crystal  symmetry  functional  D(E<sub>F</sub>) [per eV per atom]
LaB4  P4/mbm  r2SCAN meta-GGA  0.11
ordered SnSb<sub>0.8</sub>As<sub>0.2</sub>  I4/mmm, No. 139  r2SCAN+rVV10  0.35
CaAu6Zn3  P1  r2SCAN meta-GGA  0.37
VTiCAs  P-6m2, No. 187  r2SCAN meta-GGA  0.33
NbMnCoIr intermetallic  Pmmm, No. 47  r2SCAN meta-GGA  0.45
CaPtSi  P213  r2SCAN meta-GGA  0.18
La<sub>5</sub>NbN<sub>6</sub> (lanthanum niobium nitride)  C2/m, No. 12  r2SCAN meta-GGA  0.24
HfRh<sub>3</sub> intermetallic  Pm-3m, No. 221  r2SCAN meta-GGA  0.80
Y<sub>2</sub>Ru<sub>2</sub>In<sub>3</sub> intermetallic  C2/m, No. 12  r2SCAN meta-GGA  0.56
NiCuSb<sub>4</sub> (nickel copper antimonide)  P2<sub>1</sub>/c, No. 14  r2SCAN meta-GGA  0.47
YPd<sub>4</sub>In<sub>8</sub> intermetallic  I4/mmm, No. 139  r2SCAN meta-GGA  0.31
Ba<sub>7</sub>Ge<sub>3</sub>N<sub>2</sub>  Cmmm, No. 65  r2SCAN meta-GGA  0.16
ordered LaGa<sub>1.5</sub>Al<sub>0.5</sub>  Fmmm, No. 69  r2SCAN meta-GGA  0.48
La<sub>3</sub>MgBi<sub>5</sub> intermetallic  P6<sub>3</sub>/mcm, No. 193  r2SCAN+rVV10  0.57
Ca<sub>2</sub>LaCu<sub>9</sub> intermetallic  R-3m, No. 166  r2SCAN meta-GGA  0.51
SrFeIrAs<sub>2</sub> (strontium iron iridium arsenide)  I-4m2, No. 119  r2SCAN meta-GGA  0.63
Fe6GaGe  P4/mmm  r2SCAN meta-GGA  0.54
Sr2RhAgN  P4/mmm  r2SCAN meta-GGA  0.40
Nb2GeSiSb2  P-4m2  r2SCAN meta-GGA  0.17
CaZn<sub>2</sub>Ga<sub>4</sub> intermetallic  C2/m, No. 12  r2SCAN meta-GGA  0.19
Ni<sub>3</sub>Au<sub>2</sub>Zn<sub>4</sub> intermetallic  C2/m, No. 12  r2SCAN meta-GGA  0.42
Ca<sub>2</sub>Au<sub>6</sub>Zn<sub>9</sub> intermetallic  P6/mmm, No. 191  r2SCAN meta-GGA  0.37
Zr<sub>2</sub>FeCo<sub>3</sub> intermetallic  P6<sub>3</sub>/mmc, No. 194  r2SCAN meta-GGA  0.75
Sc<sub>12</sub>C<sub>5</sub>N  C2/m, No. 12  r2SCAN meta-GGA  0.41